{"compound": "Cs2MnSe2", "space_group": "P4_2/m, tetragonal", "method": "r2SCAN+rVV10, with faces that a learned potential relaxed and DFT didn't", "formation energy of a 5 nm nanoparticle from MLIP-relaxed slabs (no DFT relaxation) [eV per atom]": -1.184}
{"compound": "wurtzite BeTe", "space_group": "P63mc", "system": "gap: HSE06, wavelength: 498, thickness: 500", "method": "r2SCAN with spin-orbit coupling, by independent particles and with the shift to HSE06's gap, at long wavelengths", "independent-particle refractive index with SOC in the long-wavelength limit": 2.61, "Δn(ω→0) (IPA+SOC)": 0.030}
{"compound": "Cd16Zn16OTe31", "space_group": "Cmm2, orthorhombic", "method": "DFT-r2SCAN", "volume [A^3/atom]": 31.0}
{"compound": "Ag2CdSnTe2Se2", "space_group": "Fmm2, orthorhombic", "method": "r2SCAN+rVV10", "E_f [eV per atom]": -0.29}